First-principles data

WZrSi2 in P-6m2 by PET-OMat-S (machine-learned potential) => elastic tensor component C11 183.8 GPa, elastic tensor component C12 192.4 GPa, elastic tensor component C13 99.52 GPa, elastic tensor component C33 191.3 GPa, elastic tensor component C44 107.5 GPa
AlCu2Pt in Fm-3m by r²SCAN (remark: doubtful: the cell is unstable against strain in DFT) => elastic tensor component C11 166.2 GPa, elastic tensor component C12 189.4 GPa, elastic tensor component C44 94.70 GPa
SnCaN2 in R-3m by GGA-PBEsol (remark: doubtful: the cell is unstable against strain in DFT) => elastic tensor component C11 86.76 GPa, elastic tensor component C12 32.99 GPa, elastic tensor component C13 41.40 GPa, elastic tensor component C33 209.3 GPa, elastic tensor component C44 -18.27 GPa
CdPbSe2 in P-4m2 by PET-OMAD-S (machine-learned potential) (remark: doubtful: the cell is unstable against strain in DFT) => elastic tensor component C11 54.33 GPa, elastic tensor component C12 36.54 GPa, elastic tensor component C13 42.27 GPa, elastic tensor component C33 53.89 GPa, elastic tensor component C44 -14.47 GPa